DFT results

Within PBEsol on HSE06 geometries, the (Y_Ti–N_O) defect complex in anatase (TiO2) (charge -1, spin 1/2, about C2v symmetry, nucleus: N with 2 Ti at 1.97 Å and 1 Y at 2.34 Å, part of the defect and with the most spin) (remark: this charge is never the stable one) is found to have an isotropic ¹⁴N hyperfine coupling a of 13.6 MHz, an axial ¹⁴N hyperfine coupling b (A∥ = a + 2b) of 32.0 MHz, a quadrupole coupling eQVzz/h of ¹⁴N of 5.41 MHz and a net spin on the atom (in its Voronoi cell) of 0.764 electrons.
An O atom (bonded to 1 Ga and 2 Zn; 3.12 Å from the defect) at an O vacancy holding one H (charge +1; as H on metal; the missing O was bonded to 1 Ga and 3 Zn; nearest metals Zn at 1.7 Å, Zn at 2.1 Å, Ga at 2.7 Å, Zn at 2.7 Å and Ga at 3.5 Å) in amorphous indium gallium zinc oxide with an atomic ratio of In:Ga:Zn = 1:3:6 was studied in HSE06 on r2SCAN geometries (remark: such values missed their lab check; a learned potential made the glass), where its quadrupole coupling C_Q of ¹⁷O equals 3.69 MHz.
Al(CH2CHCH2)Cl* → Al(CH2CHCH2)* + Cl* on the Al-terminated NiAl(100) surface was studied in rev-vdW-DF2 (remark: this method puts whole depositions too far uphill), where its reaction energy (each species adsorbed separately) equals -0.22 eV.
Within r2SCAN-D4/SMD//B3LYP-D4, the aqueous oxidation of the Si-Si bond of SiF3-SiH3 (a silicon cluster model) by H2O2 with F⁻ (1 mol dm⁻³ preassociated etchant, 3 further water molecules treated explicitly, oxidation in more than one elementary step) (remark: this method missed its lab check; no saddle was found, so a constrained structure stands in for it) is found to have a Gibbs energy of the first transition state relative to the separated reactants (Si-F forms, 25 °C) of 26.6 kJ/mol.
the reaction Al(N(CH3)2)3* → Al(N(CH3)2)2* + N(CH3)2* on Al-terminated RuAl(100) precovered with 1.9 dmbd per nm² (1.61 nm² cell, dmbd: 2,3-dimethylbutadiene) was studied in optB88-vdW//rev-vdW-DF2 (remark: the same calculation in rev-vdW-DF2 missed its lab check on clean surfaces' barriers; the layer rearranges into a higher form than its reference, and a lower one may exist; it binds differently on the clean surface), where its energy of the transition state less that on the clean surface, both relative to the gas equals 2.88 eV.
Within HSE06 on r2SCAN+rVV10 geometries, wurtzite Al0.75Sc0.25N co-doped with Mg (8.33% of cation sites) and Si (8.33% of cation sites) (zero stress, one Al28Sc12Si4Mg4N48 special quasirandom structure (SQS)) (remark: this method missed its lab check) is found to have a theoretical band gap (counting any defect levels) of 4.0 eV.
Within rev-vdW-DF2, rhodium (100) substrate carrying an adsorbed layer of atomic boron (1.16 nm² of surface per periodic cell) is found to have a work function (0.9 per nm²) of 5.45 eV, a mean Bader charge per adsorbate (0.9 per nm²) of 0.17 e, a work function (2.6 per nm²) of 5.57 eV, a mean Bader charge per adsorbate (2.6 per nm²) of 0.20 e, a work function (5.2 per nm²) of 5.71 eV and a mean Bader charge per adsorbate (5.2 per nm²) of 0.24 e.
Within PBEsol on HSE06 geometries, the (O_i–Zr_In) defect complex in bixbyite In2O3 [Ia-3, cubic] (charge 0, spin 1/2, on the In site with 6 O at a mean 2.19 Å, about C1 symmetry, nucleus: Zr with 7 O at 2.01 to 2.23 Å, part of the defect, 2.01 Å from the atom with the most spin) (remark: this charge is never the stable one) is found to have a quadrupole coupling eQVzz/h of ⁹¹Zr of 42.1 MHz and a net spin on the atom (in its Voronoi cell) of -0.017 electrons.
Diffusion of O-site F via O vacancies in bromellite (BeO) (path: the lowest for long-range travel within one plane, charge +1) was studied in PBEsol (remark: a rival form or path lies close; not checked against measurements), where its migration volume (positive if pressure raises the barrier) equals 3.8 Å³, its slope of the migration barrier with tensile biaxial strain in the (001) plane equals -103 meV/%, its slope of the migration barrier with tensile strain under uniaxial stress along [100] (minimum over orientations) equals -59 meV/% and its slope of the migration barrier with tensile strain under uniaxial stress along [100] (maximum over orientations) equals 3 meV/%.
F on O's site next to a vacancy of Ga in β-Ga2O3 [C2/m] (on the Ga site with 4 O neighbours at a mean 1.84 Å and the O site with 3 Ga neighbours at a mean 1.91 Å, net spin 2 μB at charge 0 and 1 μB at charge -1) was studied in HISS (remark: such values missed their lab check), where its vertical emission energy if radiative (electron capture at charge 0) equals 2.03 eV and its vertical photoionization energy (electron release from charge -1) equals 5.03 eV.
The reaction 1/2 Cl2(g) → Cl(surface) on (111) surface of CoSi2, terminated by a Si-Co-Si trilayer and initially bare, after adsorbing 0.9 Cl per square nanometre (simulation cell with a 1.10 nm² cross-section parallel to the surface) was studied in RPBE//r2SCAN+rVV10 (remark: not checked against measurements), where its mean reaction energy (from zero up to this coverage) equals -1.48 eV.
Pt dissolved in ZrB2 (zirconium boride) [P6/mmm, hexagonal] (chemical-potential range limited by precipitation of the pure elements or by vacancies forming spontaneously, without other compounds as competing phases) was studied in r2SCAN (remark: this method missed its lab check; may not be converged with the cell's size; this route is in doubt), where its equilibrium activation energy of diffusion by Zr vacancies, from its most stable site (Zr-rich) equals 12.89 eV and its equilibrium activation energy of diffusion by Zr vacancies, from its most stable site (B-rich) equals 6.02 eV.
Within r2SCAN on HSE06 geometries, Os_Ti in antiferrodistortive SrTiO3 (charge 0, spin 1, about C1 symmetry, nucleus: Ti with 6 O at 1.89 to 2.02 Å, 3.94 Å from the atom with the most spin) (remark: some of the distortion may be the host's own) is found to have a net spin on the atom (in its Voronoi cell) of 0.024 electrons.
An isolated 0.47 nm thick (110) slab of TaN (tantalum nitride) [Fm-3m, cubic] (3-layer slab at 300 K, current in the [1-10] direction) was studied in RPBE on rescaled r2SCAN geometries (remark: not checked against measurements; functionals differ widely on its moments), where its ballistic conductance per width (Fermi level shifted by -0.2 eV) equals 8.04 G₀/nm, its ballistic conductance per width (Fermi level shifted by -0.1 eV) equals 7.95 G₀/nm, its ballistic conductance per width (Fermi level shifted by +0.1 eV) equals 6.75 G₀/nm and its ballistic conductance per width (Fermi level shifted by +0.2 eV) equals 6.26 G₀/nm.
Within r2SCAN, an isolated 1.17 nm thick (10-10) slab of Ru [P63/mmc, hexagonal] (10 atomic layers thick, both surfaces Ru-terminated and cut 0.78 Å above the subsurface layer, ordered Cl overlayer of 8.7 atoms nm⁻² on top, T = 300 K, current in the [0001] direction) (remark: not checked against measurements; magnetic here, unlike the bulk, perhaps spuriously; functionals differ widely on its moments; the adsorbed atoms are so close that they probably repel and overlap) is found to have a ballistic conductance per width of 13.1 G₀/nm, a ballistic conductance per cross-sectional area of 0.868 ×10¹⁵ S/m², a ratio to the bulk's ballistic conductance per area of 0.517, a ratio to the bulk's conductivity (at the same constant relaxation time) of 0.281, a share of the ballistic conductance in the majority spin channel of 52 % and a ratio to the clean film's ballistic conductance (along the same crystal direction) of 0.809.
Within RPBE on rescaled rev-vdW-DF2 geometries, subsurface interstitial Cl under the Si-terminated TaSi2(10-12) surface (1.0 Cl atoms/nm², most stable site 2.15 to 4.3 Å deep) (remark: the same calculation in rev-vdW-DF2 missed its lab check on pure metals; metastable, as a structure with a displaced host atom lies over 1 eV lower; reference state: a host atom moved far off its site) is found to have an energy relative to Cl on the surface of 8.19 eV.
Within rev-vdW-DF2, the reaction SiH3Cl* → SiH3* + Cl* on Si-terminated IrSi(011) (axes b < a < c) precovered with 5.1 F per nm² (1.57 nm² cell) (remark: this method missed its lab check on clean surfaces' barriers) is found to have a reverse activation barrier from the separately adsorbed products of 2.47 eV and an energy of the transition state relative to the gas-phase reactant of 1.07 eV.
an antipolar o-HfO2 (201) film (Pbca, freestanding, 8 cation layers thick) (hkl in the 10.0 × 5.2 × 5.0 Å cell setting, 3 H2O/74 Å² adsorbed on each face) was studied in r2SCAN+rVV10 (remark: not checked against measurements; sensitive to the arrangement of H), where its magnitude of the difference between its faces' vacuum levels equals 0.37 eV and its change in ionisation energy from the bare film (from the bulk band edge, mean of both faces) equals 0.67 eV.
Within r2SCAN+rVV10, the ligand transfer F* + AlH(CH3)2 → H* + AlF(CH3)2, which hands H to a top Zr atom (originally bonded to 5 F and 3 O) on F-covered monoclinic ZrO2(-111), 18.0 F atoms/nm² (simulation cell with a 1.33 nm² cross-section parallel to the surface) (remark: the starting site has a lower form; the surface is metastable, as it has a lower form) is found to have a zero-point correction to the adsorption energy before reaction of 0.11 eV.
An O atom (bonded to 3 In and 1 Zn; 2.85 Å from the defect) at an O vacancy (charge +2; the missing O was bonded to 1 In and 3 Zn; nearest metals Zn at 2.3 Å, In at 2.3 Å, Zn at 2.6 Å, Zn at 2.7 Å and Zn at 2.7 Å) in amorphous In-Zn mixed oxide with a molar In-to-Zn ratio of 1:3 was studied in LAK on r2SCAN geometries (remark: such values missed their lab check; a learned potential made the glass), where its quadrupole coupling C_Q of ¹⁷O equals 3.20 MHz.
a near-interface N–H complex (N on the Si site) in HfO2/Si(001) (d = 8.2 Å into Si, interface 2: lower Si(001)/HfO2) was studied in r2SCAN (remark: one site in one model; the passivant doesn't stay bonded at the defect; not checked against measurements), where its binding energy (positive if bound) relative to interstitial H 7.9 Å into the Si (Fermi level at the VBM of Si) equals 1.58 eV, its binding energy (positive if bound) relative to interstitial H 7.9 Å into the Si (Fermi level at mid-gap of Si) equals 2.03 eV and its binding energy (positive if bound) relative to interstitial H 7.9 Å into the Si (Fermi level at the CBM of Si) equals 1.96 eV.
The reaction O-H* + O-VOCl2* → (O)2VOCl* + HCl (later ligand exchange; following O-H* + VOCl3 → O-VOCl2* + HCl; the grafted V is bonded to one O of the surface) on amorphous SiO2 with an areal OH density of 4.1 groups/nm² (cell cross-section 1.45 nm² parallel to the surface) was studied in transition-state theory on rev-vdW-DF2//r2SCAN+rVV10 (remark: r2SCAN+rVV10 missed its lab check on barriers; one patch of a glass that a learned potential made), where its log10 of the rate constant of crossing the barrier in s⁻¹ (from the start of the path, 100 °C) equals 4.5, its log10 of the rate constant of crossing the barrier in s⁻¹ (from the start of the path, 200 °C) equals 6.0, its log10 of the rate constant of crossing the barrier in s⁻¹ (from the start of the path, 300 °C) equals 6.9 and its log10 of the rate constant of crossing the barrier in s⁻¹ (from the start of the path, 400 °C) equals 7.6.
Within r2SCAN with HSE06 band edges, W on Al's site in rhombohedral LaAlO3 [R-3c] (remark: spin-orbit coupling matters here, and is left out; less sure for a partly filled d or f shell; r2SCAN misplaces the host's 4f levels; a charge may not be stable; the host's gap may be too narrow) is found to have a transition level above valence band (0/-1) of 5.25 eV and a transition level below conduction band (0/-1) of 0.07 eV.
Br on S's site in 3R-MoS2 [R3m] (on the 3a site with 3 Mo neighbours at a mean 2.40 Å, with the pure elements as reservoirs) was studied in HSE06 (remark: not checked against measurements), where its formation energy with Fermi level in mid gap equals 1.58 eV, its most stable charge with Fermi level in mid gap equals 1 e, its formation energy with Fermi level at valence band top (charge +1) equals 0.93 eV, its formation energy with Fermi level at valence band top (charge 0) equals 1.80 eV and its formation energy with Fermi level at valence band top (charge -1) equals 3.06 eV.